Computed values

Crystal & Space group & System & Theory & Remark & Result \\
\hline
Y$_{4}$AuAl$_{3}$(110) & P4/mmm, No. 123 & 12.6 Å film & r2SCAN+SOC & - & density of states within about 0.2 eV of the Fermi level 0.559 states/eV per atom \\
wolframite-type scandium orthoniobate & P2/c, No. 13 & - & MACE-MPA-0+D3(BJ) (machine-learned potential) & - & formation energy -3.22 eV per atom \\
Ba$_{2}$Bi$_{2}$S$_{5}$(110) & C2/m, No. 12 & 9.7 Å film & DFT (PBEsol) & - & surface energy 0.39 J/m² \\
orthorhombic HfWMo2Si8 & Cmmm, #65 & neutral V(Si) defect (next to 1 Hf, 4 Mo and 5 Si), 24-atom supercell, referenced to the pure elements & DFT (PBEsol) & - & formation energy 3.12 eV \\
Hf2CBi & P63/mmc & (11-20) surface, 8.5 Å film & HSE12s & doubtful & density of states within about 0.2 eV of the Fermi level 0.376 states/eV per atom \\
Ba$_{4}$Sr$_{2}$Ca$_{3}$(100) & C2/m, No. 12 & 9.4 Å film & DFT (LDA) & doubtful: it includes the strain energy of another functional's geometry & surface energy 0.45 J/m² \\
magnesium monosulfide(100) & P4$_{2}$/mnm, No. 136 & 10.2 Å film & DFT (PBEsol) & - & calculated smallest direct gap 3.512 eV \\
Ta$_{3}$Ir$_{5}$ & Cmmm, No. 65 & neutral V$_\text{Ta}$ (next to 8 Ir and 4 Ta), 32-atom cell & BEEF-vdW & - & density of states within about 0.4 eV of the Fermi level 0.661 states/eV per atom \\
Al11InP2Sb10 & Amm2 & - & DFT (PBEsol) & - & formation energy -0.15 eV per atom \\
Fe2Pt2Ni3 & I4/mmm & (101) surface, 7.8 Å film & DFT (PBEsol) & - & mean distance to the nearest neighbour 2.432 Å; distance between the film's outermost nuclei 7.016 Å; shortest distance between two atoms 2.353 Å \\
ordered In$_{0.5}$Al$_{0.5}$Cl$_{3}$ & C2, No. 5 & 2D sheet, 2 layers & HSE06+D3 & - & electron affinity 3.52 eV \\
SrY$_{3}$In$_{2}$ & Pmc2$_{1}$, No. 26 & - & DFT (PBEsol) & - & volume 28.9 Å³ per atom \\
ordered Si$_{0.5}$Sn$_{0.5}$ & P$\bar{3}$m1, No. 164 & P$_\text{Si}$ (next to 4 Sn), 25% P & DFT (LDA) & - & calculated gap between filled and empty levels 0.000 eV \\
SrPtAuSn$_{2}$ & P4/nmm, No. 129 & - & hybrid DFT (HSE06) & - & calculated band gap 0.00 eV \\
Ti$_{8}$Ta(110) & I4/mmm, No. 139 & 6.1 Å film & hybrid DFT (HSE06) & - & density of states within about 0.2 eV of the Fermi level 1.354 states/eV per atom \\
W$_{3}$Mo$_{2}$S$_{5}$Se$_{5}$ & Cm, No. 8 & 2D sheet, 1 layer & rVV10 & doubtful & ionization energy 5.50 eV \\
PbCdSn2Te4 & Imma & - & hybrid DFT (HSE06) & - & calculated band gap 0.00 eV \\
ordered Mg$_{0.75}$Hg$_{0.25}$Se & P$\bar{4}$3m, No. 215 & - & DFT (LDA) & - & calculated widest gap near the Fermi level 1.219 eV; calculated gap between filled and empty levels 1.219 eV \\
MnFe3Se4 & P-42m & P substituting for Se, 1 in 16 & PET-OMat-S (machine-learned potential) & doubtful & substitution energy 0.11 eV \\
Cd$_{2}$SiGeP$_{2}$As$_{2}$ & P1, No. 1 & - & vdW-DF3-opt2 & doubtful: it includes the strain energy of another functional's geometry & energy of mixing from CdSiPAs and CdGePAs in the Cc structure 0.329 meV/atom \\
Ca$_{2}$Ir$_{2}$InSn$_{3}$(010) & Cm, No. 8 & 6.5 Å film & hybrid DFT (HSE06) & doubtful: it includes the strain energy of another functional's geometry & surface energy 1.18 J/m² \\
Y$_{3}$Si$_{4}$ & Cmcm, No. 63 & neutral Ne$_\text{i}$, 28-atom cell, Si-rich & MS1 & doubtful: it includes the strain energy of another functional's geometry & formation energy 3.58 eV \\
V$_{2}$AuS$_{4}$(110) & Imm2, No. 44 & 12.3 Å film & HSE12s & doubtful: it includes the strain energy of another functional's geometry & surface energy 0.71 J/m² \\
ScPd2Pb & Fm-3m & neutral Sc vacancy, 32-atom cell & DFT (r2SCAN) & - & mean outward shift of the defect site's first shell of neighbours 0.106 Å; largest shift of a host atom 0.106 Å \\